{"formula": "Si", "case": "substitutional Bi impurity neighboring a substitutional Au impurity, net spin 3 μB at charge +1 and 2 μB at charge 0, in a metastable form at charge 0", "xc": "r2SCAN + one-dimensional multiphonon theory with HSE06 coupling", "remark": "the spin is unsure; a lower electronic state was found; such values missed their lab check badly, and real capture can be far faster", "hole capture cross section by direct multiphonon emission at 300 K for the defect in charge state 0 [cm²]": 1.1e-14}
{"formula": "bare (110)-oriented molybdenum surface", "case": "C atom (bonded to H, 2 C and Ru, and to Mo of the surface) of intact adsorbed RuCp2, coverage 0.89 per nm²", "xc": "PBEsol ΔSCF on r2SCAN+rVV10 geometries", "remark": "its lab check passed, but had no case like this; partly dissociated, with a bond stretched by over 18%", "C 1s core-level binding energy relative to EF (calibrated against one experimental peak) [eV]": 284.55}
{"formula": "the aqueous cleavage of the Hf-N bond of Hf(OH)3-NHHf(OH)3 (a cluster model of the oxidised surface of a nitride of Hf) by H2O2 (keeping its O-O bond)", "case": "3 further explicit waters, etchant at 1 mol/L, a path on which the metal first binds the new group", "xc": "r2SCAN-D4/SMD//B3LYP-D4", "remark": "this method missed its lab check; includes the metal's uptake of water; the metal may hold too few waters; forms with a further bridge, which can be much lower, were left out", "Gibbs free energy of the first transition state (Hf-O bond formation) relative to the separated reactants at 25 °C [kJ/mol]": -140.6, "Gibbs free energy change at 25 °C from the separated reactants to the second intermediate, with the bond intact and a new non-water ligand on the metal center [kJ/mol]": -189.4, "free-energy change from the separated reactants to the third intermediate at 25 °C (scissile bond intact, incoming non-water group coordinated to the metal) [kJ/mol]": -190.6, "ΔG(isolated reactants → Hf–N cleavage TS4) at 25 °C [kJ/mol]": -128.3}
{"formula": "gaseous PbMe4", "case": "name: tetramethyllead", "xc": "binary-encounter-Bethe (BEB) theory on G0W0 levels//ωB97X-D3(BJ)", "remark": "not checked against measurements; too low, as an outer core shell is left out", "electron energy at the peak of the ionisation cross section [eV]": 66}
{"formula": "Ga dangling bond back-bonded to three N atoms near the interface of SiO2 on the polar faces of Al0.25Ga0.75N", "case": "0.6 Å into the Al0.25Ga0.75N from interface 1, the metal face, (0001), of Al0.25Ga0.75N against SiO2, total charge 0, reaction: among the atoms of Ga-H + H′2, a step that breaks Ga-H and H-H and forms Ga-O and H-H", "xc": "r2SCAN meta-GGA", "remark": "one path at one site in one model; a more direct path may be much lower; the H2 is bound to the site; the products have a lower arrangement; only H's modes are counted; not checked against measurements", "ZPE correction to the forward barrier (H) [eV]": -0.061, "forward-barrier shift from zero-point motion with deuterium [eV]": -0.043, "change in reverse barrier height due to zero-point energy, H case [eV]": -0.020, "ΔE_ZPE,rev (D) [eV]": -0.014, "zero-point energy contribution to ΔE of reaction, with hydrogen [eV]": -0.041, "reaction ZPE change, products minus reactants, with D [eV]": -0.029}
{"formula": "4H-SiC", "case": "Ru in an interstitial position, 4H polytype, charge +1, spin 1/2, about Cs symmetry, nucleus: Si with 4 C at 1.78 to 2.01 Å and 1 Ru at 2.17 Å, 2.17 Å from the atom with the most spin, mean of 2 alike", "xc": "PBEsol on HSE06 geometries", "integrated spin magnetization in the atom's Voronoi volume [electrons]": 0.044}
{"formula": "activated complex in the gas-phase protolytic reaction between Al(CH3)2(OH) and H2O that yields Al(CH3)(OH)2 and CH4", "case": "singlet path", "xc": "ωB97X-D3(BJ)", "length of the Al-C bond being cleaved [Å]": 2.12, "Mayer bond order of the breaking Al–C bond": 0.67, "length of the H-O bond being cleaved [Å]": 1.19, "Mayer bond order of the breaking H–O bond": 0.49, "distance between the Al and O atoms of the bond being made [Å]": 1.88, "forming-bond Al-O Mayer BO": 0.67}
{"formula": "amorphous gallium zinc oxide with an atomic Ga:Zn ratio of 1:2", "case": "O atom (bonded to 2 Ga and 2 Zn; 2.80 Å from the defect) at interstitial H (charge -1; as H on metal; nearest metals Zn at 1.7 Å, Ga at 1.7 Å, Zn at 2.7 Å, Zn at 3.0 Å and Zn at 3.1 Å)", "xc": "HSE06 on r2SCAN geometries", "remark": "such values missed their lab check; a learned potential made the glass; usually not the lowest form at this charge", "NQCC C_Q for ¹⁷O [MHz]": -2.16}